First-principles data

formula & system & theory & remark & Bader charge of Hf (ground state) [e] & Bader charge of Hf (with the core hole, counting its charge) [e] \\
\hline
clean (001)-oriented monoclinic HfO2 surface & surface Hf atom (bonded to 4 O, and to F of the adsorbate; 0.9 Å below the adsorbate-free surface's top heavy atom) beside intact adsorbed BF3, surface coverage 0.95 nm⁻² & r²SCAN on r²SCAN+rVV10 geometries & the surface is metastable, as it has a lower form; partly dissociated, with a bond stretched by over 18%; at best metastable, as a reacted form is lower; a bond of the surface opens & 2.57 & 2.74 \\